hybrid DFT (HSE06) run on diamond-cubic Ge, substitutional Fe dopant (FeGe), at the measured lattice, charge -2, spin 2, about D2d symmetry, nucleus: Ge with 4 Ge at 2.43 to 2.45 Å, 6.17 Å from the atom with the most spin, mean of 4 alike (remark: the isotropic part lacks core polarization) finished: principal ⁷³Ge hyperfine value (smallest in size) = -1.58 MHz, principal ⁷³Ge hyperfine value (middle in size) = -1.60 MHz, principal ⁷³Ge hyperfine value (largest in size) = -1.82 MHz